Computed values

crystal & symmetry & case & functional & remark & result \\
\hline
HF attack on Ge(OH)3-OH in water with cleavage of the Ge-O bond & - & with 3 extra explicit water molecules and 1 M etchant, via an associative route & B3LYP-D4/C-PCM & this method missed its lab check & ΔG at 25 °C from the lower to the upper of the two points defining the ωB97M-V barrier 37.8 kJ mol⁻¹ \\
HCN* on Si-terminated CoSi2(111) & - & - & r²SCAN+rVV10//rev-vdW-DF2 & the same calculation in rev-vdW-DF2 missed its lab check on binding energies & ΔG_ads (harmonic approximation, 200 °C, 10 Pa) -0.36 eV; ΔG_ads (harmonic approximation, 300 °C, 10 Pa) -0.10 eV; ΔG_ads (harmonic approximation, 400 °C, 10 Pa) 0.16 eV \\
zero-bias junction of w-Al0.67Sc0.33N(0001) with Ti-terminated TiN(111) on both sides & - & 8 cation planes thick, ordered alloy with zigzag chains of the rarer cation, rock-salt TiN strained to fit the film, abrupt single-domain model, with 1/3 N removed for each outermost cation at its top interface, polarized toward the top interface, planes counted from the interface that the polarization points away from & r²SCAN+rVV10 & not checked against measurements; the electrode is strained by up to 5.6% & out-of-plane component of the cation–anion relative polar displacement for cation layer 1 0.61 angstrom; out-of-plane component of the cation–anion relative polar displacement for cation layer 2 0.50 angstrom; out-of-plane component of the cation–anion relative polar displacement for cation layer 3 0.50 angstrom; out-of-plane component of the cation–anion relative polar displacement for cation layer 4 0.51 angstrom; out-of-plane component of the cation–anion relative polar displacement for cation layer 5 0.51 angstrom; out-of-plane component of the cation–anion relative polar displacement for cation layer 6 0.50 angstrom \\
HF on Si0.5Ge0.5(100)-(2×1):Cl, one Cl on every dimer atom & - & adsorbed without dissociation, 0.82/nm² & r²SCAN+rVV10 & one random arrangement of the alloy & shortest F-H···Cl hydrogen bond length, from adsorbate H to acceptor Cl 2.07 angstrom; largest F-H bond length change upon adsorption 0.025 angstrom \\
SiCl2F2 adsorbed on Si-terminated tetragonal WSi2(112) & - & - & rev-vdW-DF2 & this method missed its lab check & adsorption energy (negative values indicate binding) -0.33 eV; formation energy with HF(g), SiH4(g), HCl(g) and H2(g) as reference species -4.46 eV \\
Nb & Im-3m & off-center substitutional Ar at the Nb site & RPBE + defect scattering theory & - & specific residual resistivity (dilute limit) 6.45 μΩ cm per at.% \\
the reaction CH2CHCH* → CHCHCH* + H* on Ni(111) & - & - & harmonic transition-state theory on optB88-vdW//rev-vdW-DF2 & the same calculation in rev-vdW-DF2 missed its lab check on barriers & base-10 logarithm of the forward reaction rate constant in s⁻¹ at 200 °C 9.0; base-10 logarithm of the forward reaction rate constant in s⁻¹ at 300 °C 9.8; base-10 logarithm of the forward reaction rate constant in s⁻¹ at 400 °C 10.3; log10 of the reverse reaction rate per site in s⁻¹ at unit coverages and 300 °C 8.1 \\
electron-induced heterolytic cleavage AlCl2Br → AlCl2⁺ + Br⁻ in the gas phase & - & - & PBE0-D3(BJ)//ωB97X-D3(BJ) & not checked against measurements & thermochemical onset at 0 K 8.82 eV \\
polar orthorhombic (Pca21) Hf0.5Zr0.5O2 with Al on 6.25% of the cation sites and compensating vacancies on 1.56% of the O sites & - & (001) film, 0% epitaxial strain, one Hf15Zr15Al2O63 SQS supercell & r²SCAN+rVV10 & - & mass density 7.980 g cm⁻³; effective frequency of the polar phonons 287 cm-1 \\
hydroxylated monoclinic ZrO2(-111), with 4.5 bridging OH per nm² & - & O atom (in C6H18N3O3Zr; bonded to 2 O) of the adsorbed product of the step O-Zr(NMe2)3* + O3 → O-Zr(NMe2)2(NMeCH2-OOOH)* (earlier: Zr(NMe2)4 binds at O-H and loses NMe2 as HNMe2), coverage 0.75 per nm² & r²SCAN+rVV10 & the product may have lower forms & lower end of the O–O bond-length range 1.43 angstrom; longest O–O bond length 1.47 angstrom; height above the topmost non-hydrogen atom of the adsorbate-free surface 2.1 angstrom \\
zero-bias junction of w-AlN(0001) with Co-terminated CoSi2(001) on both sides & - & 8-cation-plane slab, CoSi2 of the fluorite type strained in plane to fit the ferroelectric, abrupt interfaces, no domain walls & PBEsol on r²SCAN+rVV10 geometries & not checked against measurements; an electrode reconstructed & internal electric field along the film normal (positive along the polarization) -7.3 MV/cm \\
TaN & P-6m2 & unsupported (0001) film with a thickness of 1.88 nm, made, thickness 13 atomic layers, two Ta-terminated surfaces, T = 300 K, I ∥ [11-20] & PBEsol + non-self-consistent spin-orbit coupling on rescaled r²SCAN geometries & not checked against measurements; functionals differ widely on its moments & ballistic electrical conductance per unit width with a rigid -0.2 eV shift of the Fermi level 10.2 G₀/nm; ballistic electrical conductance per unit width with a rigid -0.1 eV shift of the Fermi level 9.39 G₀/nm; ballistic electrical conductance per unit width with a rigid +0.1 eV shift of the Fermi level 6.89 G₀/nm; ballistic electrical conductance per unit width with a rigid +0.2 eV shift of the Fermi level 5.68 G₀/nm \\
dissociation step *Ti(NH2)I2 → *TiI2 + *NH2 on the (100) facet of TiN terminated by both N and Ti & - & - & rev-vdW-DF2 & this method missed its lab check & transition-state energy relative to the adsorbed reactant 1.40 eV \\
Si (Fd-3m) with Al on 1.56% of the Si sites (7.7×10²⁰ cm⁻³) & - & periodic array of neutral dopants, at the undoped r2SCAN lattice, no spin-orbit coupling & TASK on r²SCAN geometries & the same calculation in HSE06 missed its lab check & calculated host band gap change from the same number of free holes alone (jellium countercharge, no dopant atoms) 0.017 eV; optical effective mass of the undoped host with the same number of holes in a jellium background 0.333 mₑ; ħω_p (unscreened, undoped host with jellium background, equal hole density) 1.79 eV \\
solid Sn(C10H18P2) (C10H18P2 has SMILES CC(C)(C)C1=PC(C(C)(C)C)=P1) & - & molecular crystal in the C2/c structure, primitive cell of 2 formula units & r²SCAN+rVV10//rev-vdW-DF2 & the same calculation in rev-vdW-DF2 missed its lab check on differences between like compounds & sublimation energy excluding zero-point and thermal contributions 107.4 kJ mol⁻¹; enthalpy change on sublimation at 298 K 104.3 kJ mol⁻¹ \\
hydroxylated anatase TiO2(001), with 4.7 terminal OH per nm² & - & reaction O-H* + (O)2Ti(OiPr)2* → (O)3Ti(OiPr)* + iPrOH (later ligand exchange; following O-H* + Ti(OiPr)4 → O-Ti(OiPr)3* + iPrOH and then O-H* + O-Ti(OiPr)3* → (O)2Ti(OiPr)2* + iPrOH; the grafted Ti is bonded to two O of the surface), 1.28 nm² cell & r²SCAN+rVV10 & not checked against measurements; may be largely strain & reaction energy with products at infinite separation 1.06 eV; energy change of reaction up to the adsorbed products 0.28 eV; ΔE_des of the gaseous product 0.78 eV \\
the reaction CH2C(C)CH* → CH2CC* + CH* on Si-terminated tetragonal MoSi2(112) & - & - & harmonic transition-state theory on r²SCAN+rVV10//rev-vdW-DF2 & the same calculation in rev-vdW-DF2 missed its lab check on barriers; the surface itself rearranges & base-10 logarithm of the forward reaction rate constant in s⁻¹ at 200 °C -9.0; base-10 logarithm of the forward reaction rate constant in s⁻¹ at 300 °C -5.0; base-10 logarithm of the forward reaction rate constant in s⁻¹ at 400 °C -2.2; log10 of the reverse reaction rate per site in s⁻¹ at unit coverages and 300 °C -1.8 \\
otherwise H-covered Si(001)-2×1 & - & band of the antisymmetric C-H stretch of CH3 bonded to Ge (2 modes per cell) at the reacting site after the step SiH3CH3(g) → SiH3* + CH3* (at neighbouring atoms of two dimers in one row (bare Ge and bare Ge)), 2.4 nm² cell & DFT (PBEsol) & the product may have lower forms & average length of the stretching bonds 1.101 angstrom \\
surface reaction CH3CCH3* → CH3CCH2* + H* on the Al-terminated γ-TiAl(110) surface & - & - & harmonic transition-state theory on optB88-vdW//rev-vdW-DF2 & the same calculation in rev-vdW-DF2 missed its lab check on barriers & base-10 logarithm of the forward reaction rate constant in s⁻¹ at 200 °C 3.8; base-10 logarithm of the forward reaction rate constant in s⁻¹ at 300 °C 5.4; base-10 logarithm of the forward reaction rate constant in s⁻¹ at 400 °C 6.6; log10 of the reverse reaction rate per site in s⁻¹ at unit coverages and 300 °C 1.0 \\
rhombohedral YOF & - & Zn at the Y position (ZnY) & r²SCAN with HSE06 band edges & this method missed its lab check on levels & ZPL position for electron capture by a center of charge 0 5.46 eV; dFC (electron capture, initial charge state 0) 1.06 eV; average vibrational quantum for electron capture by a centre of charge 0 53 meV; S (Huang–Rhys, lower bound) for e⁻ capture at q = 0 20.0; classical barrier for electron capture by multiphonon emission at a center of charge 0 4.56 eV; PL band width W(300 K) for electron capture by the 0 state 0.63 eV \\
w-Al0.67Sc0.33N:Ga with Ga at 16.7% of cation sites & - & (0001) film, -3% epitaxial strain, one Al24Sc16Ga8N48 SQS supercell & DFT-LDA & not checked against measurements & open-circuit longitudinal sound velocity along the c axis 8.75 km/s \\
reduced-density amorphous InGaZnO4 (ρ = 5.53 g cm⁻³) & - & O atom (of a hydroxyl; neighbours Zn at 1.93 Å (which has 4 O), Ga at 1.96 Å (5 O); H at 0.981 Å; 0.98 Å from the defect) at interstitial H (charge -1; as a hydroxyl; nearest metals Ga at 2.4 Å, Zn at 2.5 Å, Zn at 2.5 Å, Zn at 2.9 Å and Ga at 3.1 Å) & r²SCAN ΔSCF & a learned potential made the glass; it may ionize in a larger cell; metals trap two of the electrons, and in HSE06 such forms are almost never as stable as charge +1; includes a lasting rearrangement of the glass; without the cell's charged background, about 0.2 eV higher per unit of positive charge & EB(O 1s) − ⟨EB(O 1s, defect-free film)⟩ 0.81 eV \\
gas-phase reaction WOBr4 + NH3 → WOBr3(NH2) + HBr & - & - & transition-state theory on CCSD(T)//ωB97M-V & not checked against measurements; the barrier from the reactants' complex may be much higher & log10 of the effective first-order rate constant in s⁻¹ for 100 Pa of coreactant at 200 °C -4.4; log10 of the effective first-order rate constant in s⁻¹ for 100 Pa of coreactant at 300 °C -3.2; log10 of the effective first-order rate constant in s⁻¹ for 100 Pa of coreactant at 400 °C -2.3 \\
TiC & Fm-3m & interstitial Mg & r2SCAN meta-GGA & not checked against measurements; it pushes an atom of C off its site & impurity formation energy of Mg with μ_Mg = E_bulk(Mg) 7.65 eV \\